Calculated properties

diamond-cubic Ge (#227), substitutional cobalt (CoGe), charge state q = 0, spin S = 1/2 by r²SCAN → off-center displacement of Co 0.00 Å
InGaZnO4, oxygen recoil atom, layered, Ga/Zn-ordered structure, axes b < a < c, bonded to 3 In and 1 Zn, 182-atom cell at 0 K, kicked about 3° off [010], 43° from pointing at a bonded neighbour, on a line that passes 0.2 Å from the O atom 3.3 Å ahead by r2SCAN molecular dynamics (remark: may be off, as a trajectory didn't conserve energy well) → largest single-atom E_kin excluding the struck atom, following a recoil of 14.3 eV 0.9 eV
ordered Hf0.5Zr0.5O2 (#7), substitutional yttrium impurity at the hafnium site paired with a substitutional tantalum impurity at the hafnium site (YHf–TaHf), polar orthorhombic phase, Hf and Zr in alternate (001) planes, charge +1, spin 1/2, about C1 symmetry, nucleus: Y with 7 O at 2.15 to 2.42 Å, part of the defect, 4.64 Å from the atom with the most spin by HSE (remark: a lower, rearranged state exists) → integrated spin magnetization in the atom's Voronoi volume 0.004 electrons, spin-up minus spin-down p occupation in the atom's PAW sphere 0.006 electrons, d contribution to the site's PAW-sphere spin magnetisation 0.001 electrons, f-orbital spin population in the atom's PAW sphere 0.002 electrons
the gas-phase dissociative electron attachment e⁻ + ScCp2(SH) → ScCp(SH) + Cp⁻ by r2SCAN-D4//ωB97X-D3(BJ) (remark: not checked against measurements) → thermochemical onset at 0 K 2.56 eV
anatase TiO2 (I41/amd) with Cl on 1.56% of the O sites (9.1×10²⁰ cm⁻³), periodic array of neutral dopants, at the undoped r2SCAN lattice, site symmetry m, no spin-orbit coupling by LAK on r2SCAN geometries (remark: the same calculation in HSE06 missed its lab check; another form is close in energy, and other methods may prefer it) → rigid-band optical mass m*_opt along c of the undoped crystal at matched electron density 6.08 m0, optical effective mass normal to c of the undoped host at the same electron density in the rigid-band approximation 0.635 m0
the reaction CH3Br* → CH3* + Br* on Mo/N-terminated β-Mo2N(001) by harmonic transition-state theory on rev-vdW-DF2 (remark: this method missed its lab check on barriers; a structure isn't fully relaxed) → log10 k_fwd (s⁻¹) at 200 °C 10.7, log10 k_fwd (s⁻¹) at 300 °C 11.2, log10 k_fwd (s⁻¹) at 400 °C 11.5, log10 k_b (s⁻¹ per site, unit coverages) at 300 °C -6.3, log10 of the reactive sticking coefficient at 300 °C 0.0
α-SiO2 (cristobalite) (101) functionalized with 4.9 NH2 groups per nm², etch step (*O)3Si(NH2) + HCl(g) → (*O)2SiCl(NH2) + *OH (HCl breaking the Si-O back bond), periodic slab with a lateral area of 1.63 nm² by HSE06-D3(BJ)//r2SCAN+rVV10 with a ωB97M-V cluster correction (remark: r2SCAN+rVV10 missed its lab check on barriers; a higher saddle may lie on the way; the surface is metastable, as it has a lower form) → ΔE‡ measured from the separated reactants 1.13 eV, back-reaction barrier 0.34 eV
single Mg adatom at a triangular-microfacet step edge (B step) on the (111) face of Cu by transition-state theory on r2SCAN+rVV10 (remark: this method missed its lab check on barriers; only a scale, as the barrier is under 3 kT) → hopping rate per path along the step edge, at its foot, at 400 °C 1.4e+11 s⁻¹
hydroxylated wurtzite ZnO(0001), with 5.6 bridging OH per nm², surface O atom (bonded to H and Zn, and to In of the adsorbate; 0.6 Å above the adsorbate-free surface's top heavy atom) beside the adsorbed product of the step O-H* + InCp → O-In* + CpH, coverage 0.92 per nm² by r2SCAN+rVV10 (remark: the slab has an unscreened polarization field; the product may have lower forms) → r(O-H) 0.96 Å, r(O-Zn) 1.98 Å, O–In bond length to the adsorbate 2.26 Å
wurtzite AlN (#186), substitutional hafnium impurity at the aluminum site paired with a substitutional calcium impurity at the aluminum site (HfAl–CaAl), q = +1, S = 1/2, approximately C1 symmetry by r2SCAN on HSE06 geometries → sum of Al atomic spin populations -0.01 electrons, sum of Ca atomic spin populations 0.05 electrons, sum of Hf atomic spin populations 0.00 electrons, sum of N atomic spin populations 0.96 electrons
bare monoclinic HfO2(-111), reaction MeOH → OMe* + H* (dissociative adsorption), 1.31 nm² cell by r2SCAN+rVV10 (remark: this method missed its lab check on barriers) → E_act (adsorbed reactants → TS) 0.21 eV, E(TS) − E(separated reactants) -1.37 eV, energy barrier in the reverse direction 0.26 eV
amorphous oxide of In and Ga in the atomic ratio 1:2, O atom (neighbours Ga at 1.90 Å (which has 4 O), In at 2.08 Å (7 O), In at 2.25 Å (6 O), In at 2.28 Å (6 O)), sample 7, generated by quenching, no defect introduced, smeared by 1 eV, energy axis anchored to the peak position measured for ZnO by r2SCAN with half a core hole (remark: not checked against measurements; a learned potential made the glass) → oxygen K-edge photoabsorption cross section at peak 1 of 2 1.32 Mb, cross section at the 2nd of 2 maxima in the O K-edge NEXAFS 1.11 Mb
gas-phase abstraction by Cl from Cu(N,N'-dimethylacetamidinate), giving Cu(CH3NC(CH2)NCH3) + HCl, Me-amd: N,N'-dimethylacetamidinate by ωB97M-V//ωB97X-D3(BJ) (remark: this method missed its lab check on transition metals' reaction enthalpies) → enthalpy change from reactants to products at 298 K -26.6 kJ mol⁻¹, reaction Gibbs energy Δ_rG at 100 °C and 1 bar -33.0 kJ mol⁻¹, reaction Gibbs energy Δ_rG at 200 °C and 1 bar -35.2 kJ mol⁻¹, reaction Gibbs energy Δ_rG at 300 °C and 1 bar -37.5 kJ mol⁻¹, reaction Gibbs energy Δ_rG at 400 °C and 1 bar -39.9 kJ mol⁻¹
reaction Al(C2H5)3* → Al(C2H5)2* + C2H5* on Al-terminated Al3Ta(110) whose surface already holds 2.9 N(CH3)2 per nm², simulation cell of 1.4 nm² in the surface plane by optB88-vdW//rev-vdW-DF2 (remark: the same calculation in rev-vdW-DF2 missed its lab check on clean surfaces' barriers; it may split as it lands; the layer rearranges into a higher form than its reference, and a lower one may exist) → activation barrier relative to the adsorbed reactant 0.25 eV
atomic Co adsorbed on Co/Si-terminated CoSi(100) precovered with 15.4 Si per nm², 1.56 nm² cell by rev-vdW-DF2 (remark: this method missed its lab check on clean surfaces; the surface itself rearranges; the layer is metastable) → formation energy relative to Co(s) -1.15 eV
CuAu-type In0.5Ga0.5As, substitutional zinc impurity at the gallium site paired with a substitutional silicon impurity at the gallium site (ZnGa–SiGa), In and Ga in alternate (001) planes (the real alloy is mostly random), charge 0, Cs symmetry, local vibrational mode: the 2nd highest of 3, mainly a stretch of As-Si by r²SCAN → harmonic vibrational frequency 346 cm⁻¹, harmonic mode frequency ω (64-site supercell, Brillouin zone sampled at one point) 348 cm⁻¹, harmonic wavenumber for ²⁸Si → ³⁰Si isotopic substitution at the Si atom of the defect 336 cm⁻¹
zinc-blende GaAs (#216), gallium vacancy paired with a substitutional tellurium impurity at the arsenic site (VGa–TeAs), charge 0, spin 1, about C3v symmetry, nucleus: Ga with 4 As at 2.45 to 2.46 Å, 4.85 Å from the atom with the most spin, mean of 3 alike by PBEsol on HSE06 geometries (remark: the ground state is unsure; probably depends on the cell's size) → integrated spin magnetization in the atom's Voronoi volume 0.001 electrons
amorphous Al2O3 film on amorphous SiO2, Al atom (bonded to 3 O at 1.80 Å; 1.8 Å from the defect's centre; 2.2 Å into the amorphous Al2O3 from the interface) at an O vacancy (charge +1; spin moment 1 μB; 2.6 Å into the amorphous Al2O3 from the interface) in a stack by HSE06 ΔSCF (remark: atoms' shifts narrowly missed their lab check; one small model of the interface; the mean of any spin-split line; the frozen core made Al's shifts 12% off in test molecules; not converged with the cell's size) → aluminum 2p binding energy minus its average over the interior of the amorphous Al2O3 lacking the defect 0.20 eV
amorphous In-Ga oxide (In:Ga = 3:1), O atom (bonded to 3 In and 1 Ga at 2.07 to 2.21 Å), defect-free, quenched sample 7 by r2SCAN with semicore states (remark: such values missed their lab check; a learned potential made the glass) → ¹⁷O NMR quadrupolar coupling parameter C_Q 2.22 MHz
SiH3N(CH3)2 adsorbed on Si-terminated IrSi(011) (axes b < a < c) precovered with 7.6 Si per nm², 1.57 nm² cell by r2SCAN+rVV10//rev-vdW-DF2 (remark: the same calculation in rev-vdW-DF2 missed its lab check on clean surfaces; a pose with a barely broken bond is lower; an adsorbed state may be short-lived; it may split as it lands) → adsorption energy relative to that on the clean surface (positive = destabilized) 0.65 eV
Co (Fm-3m), adsorbed atomic C on the (111) surface, unreconstructed, with the B step (close-packed, with a triangular microfacet), on the vicinal (332) surface with terraces 11.3 Å wide, one C per 7.3 Å of step, with C at the step, bonded to 1 Co of the terrace, 1 Co of the step's edge and 2 Co of the step's foot by r2SCAN+rVV10 on rescaled PBEsol geometries (remark: not checked against measurements; a single point with large forces left, so relaxing it would change the energy) → energy relative to the most stable terrace site -0.44 eV
gaseous RuO(SiF3)F3 by ωB97X-D3(BJ) (remark: a species has a lower, rearranged form) → permanent dipole moment 2.59 D
PbZrO3 (Pbam), Li on Pb's site, on the 4g site with 4 O neighbours at a mean 2.50 Å by DD-RSH-CAM → d_NN(Li–O) at q = +3 1.96 Å, Δr(Li) from the lattice site, q = +3 0.78 Å, d_NN(Li–O) at q = -1 1.91 Å, Δr(Li) from the lattice site, q = -1 0.86 Å
gas-phase exchange Mo(CH2CHCH2)Cp(CO)2 + TiCl4 = MoCpCl(CO)2 + Ti(CH2CHCH2)Cl3 by r2SCAN-D4//ωB97X-D3(BJ) (remark: not checked against measurements) → enthalpy of the singlet transition state for step 1 of 2 relative to the separated reactants at 298 K 131.8 kJ mol⁻¹
P substituting for Si at the coincidence interface of tetragonal MoSi2(110) with TiN(001), substituting for Si 1.4 Å from the interface plane, one solute atom per 1.06 nm², matched at 6:12 surface cells, rotated by 1.7°, TiN strained by 2.7% and -3.8% by r²SCAN (remark: not checked against measurements; an idealized interface, with no sites tried inside the TiN) → E_seg relative to a substitutional site in bulk MoSi2 (negative if bound) -0.66 eV
alpha-GaN, substitutional silicon impurity at the gallium site paired with a substitutional iron impurity at the gallium site (SiGa–FeGa), charge +1, spin 5/2, about C1 symmetry, nucleus: N with 3 Ga at 1.94 to 1.96 Å and 1 Fe at 1.96 Å, 1.96 Å from the atom with the most spin by HSE → ¹⁴N isotropic hyperfine coupling constant 5.18 MHz, ¹⁴N dipolar HFCC A_dip (A∥ = A_iso + 2A_dip) 1.01 MHz, ¹⁴N quadrupole coupling constant e²qQ/h -0.73 MHz, η_Q 0.19, integrated spin magnetization in the atom's Voronoi volume 0.174 electrons, PAW-sphere s spin population of the atom 0.010 electrons
cubic ordered ZnSe0.25S0.75 (#215), cobalt in an interstitial position (Co_i), atomically ordered alloy by DD-RSH-CAM → d_NN(Co–S) at q = +2 2.34 Å, d_NN(Co–Zn) at q = +1 2.58 Å
Sc-substituted Pbca Hf0.5Zr0.5O2 (antipolar orthorhombic), Sc/(all cations) = 12.5%, compensating O vacancy site fraction = 3.12%, polar-phase (111) in-plane lattice, ε_∥ = -2%, this phase in its lowest-energy epitaxial orientation, single quasirandom Hf14Zr14Sc4O62 supercell by GGA-PBEsol (remark: not checked against measurements; the polar phase is strongly distorted) → relative energy (polar Pca2_1 film = 0) 1.7 meV per formula unit
aqueous cleavage of the Si-B bond of SiH2(OH)-BH3⁻ (a cluster model of boron-doped silicon) by acid hydrolysis with H3O⁺, 3 more waters included explicitly, 1 mol dm⁻³ etchant, proceeds directly with no adduct by ωB97M-V/SMD//B3LYP-D4 (remark: this method missed its lab check; probably too high, as the hydronium must stay beside the bond) → G_rel of the reactant complex (RC) at 25 °C, with the infinitely separated reactants set to zero 19.0 kJ mol⁻¹, Gibbs free energy change from the isolated reactants to the first transition state, which involves hydrogen transfer, at 25 °C 71.7 kJ mol⁻¹, Gibbs energy change on forming the intermediate (bond not yet broken) from the isolated reactants at 25 °C 2.1 kJ mol⁻¹, second-transition-state Gibbs free energy relative to the reactant asymptote, Si-O forms and Si-B breaks, 25 °C 11.2 kJ mol⁻¹, Gibbs free energy of the product complex relative to the separated reactants at 25 °C -62.5 kJ mol⁻¹
cubic Sc2O3, substitutional zirconium impurity at the scandium site paired with a substitutional zirconium impurity at the scandium site (ZrSc–ZrSc), lowest-energy configuration for each charge state by HSE (remark: not checked against measurements) → V_rel (q = 0) 5.8 Å3, (dE_f/dε_∥)_min over orientations, (001) biaxial strain, tension positive, q = 0 -83 meV/%, (dE_f/dε_∥)_max over orientations, (001) biaxial strain, tension positive, q = 0 -66 meV/%, strain derivative of the defect formation energy for uniaxial stress along [110] (tensile strain positive), charge state 0, minimum over defect orientations -51 meV/%, dE_f/dε for uniaxial stress ∥ [110] (ε > 0 in tension, q = 0, max. over orientations) -13 meV/%
reaction SiH3CH3* → CH3* + SiH3* on Ni-terminated δ-Ni2Si(100) (axes b < a < c) precovered with 5.7 CO per nm², simulation cell of 1.05 nm² in the surface plane by r2SCAN+rVV10//rev-vdW-DF2 (remark: not checked against measurements; the layer rearranges into a higher form than its reference, and a lower one may exist) → reaction energy with each species adsorbed separately 0.30 eV
unmodified aluminum (111), ordered monolayer of the carboxylic acid C11H5F17O2 (R-COOH → RCOO* + ½ H2, R = 1H,1H,2H,2H-perfluorodecyl), molecular coverage 3.63 nm⁻², 1 per periodic cell by rev-vdW-DF2 (remark: this kind of calculation missed its lab check) → monolayer thickness d between the uppermost atoms of the uncoated substrate and of the molecules, neglecting H 14.9 Å